First-principles data

crystal	symmetry	case	method	remark	result	experimental value
MgHg2Te3	I-4m2	-	HSE06@PBE	-	theoretical E_g 0.8 eV	-
InTe	I4/mcm	Ga_In (10-fold site), 1 of 16 replaced	DFT-PBEsol	doubtful	energy of substitution 0.3 eV	-
ZnSnO3	C2/m	-	DFT-PBE	-	CBM effective mass 0.16 m_e	-
GeO2 (0 0 1)	I41/amd	6.8 Å thick film	DFT-PBE	-	γ_surf 1.8 J m-2	-
monoclinic ZrO2	P21/c	(010) surface, 10.5 Å film	DFT-PBE	-	electron affinity 1.7 eV	ZrO2 (phase not stated): electron affinity 2.4 eV
MnNbC2	P63/mmc	-	DFT-PBE	doubtful: it includes the strain energy of another functional's geometry	formation energy per atom 0.0 eV/atom	-
moncheite (PtTe2)	-	P_Te, 1 of 18 replaced	PET-OMAD-S (machine-learned potential)	-	energy of substitution 0.4 eV	-
Sr2Ag5Zn5	P6mm	Pd_Ag (6-fold site), x_Pd = 6.67%	DFT (LDA)	doubtful	electronic DOS in a window of about ±0.4 eV centered on the Fermi energy 0.418 states/eV per atom	-
ZnCl2	R-3m	ultrathin sheet, 4-layer stack	rev-vdW-DF2	-	ionization energy 7.9 eV	-
zincblende GaAs (1 1 0)	F-43m	12.2 Å thick film	WC	-	electron affinity 4.0 eV	electron affinity 4 eV (zinc blende, single crystal, (110) face, cleaved in UHV)
HfSnS4	Imma	-	DFT-PBE	-	CBM effective mass 0.18 m_e	-
YNi2Pt3	Cmmm	-	DFT (LDA)	-	formation energy per atom -0.6 eV/atom	-
TiAl	C2/m	-	PET-OMat-S (machine-learned potential)	-	formation energy per atom -0.4 eV/atom	TiAl (P4/mmm): formation enthalpy -72.4 kJ/mol (from fcc Al and alpha-Ti)
PdAuSn8	C222	-	DFT-PBE	-	a-axis length 6.594 Å; length of lattice vector b 11.73 Å; c-axis length 6.634 Å; crystallographic density D_x 8.110 g/cm^3; mean nearest-neighbour distance 2.844 Å; min. internuclear distance 2.831 Å	-
Ca3BN3 (1 1 0)	P4/mmm	12.6 Å thick film	DFT-PBE	-	electron affinity 2.0 eV	-
YBiSSe2	R3m	-	DFT (LDA)	without LO-TO splitting	maximum zone-center phonon frequency (no LO-TO splitting) 260 cm⁻¹	-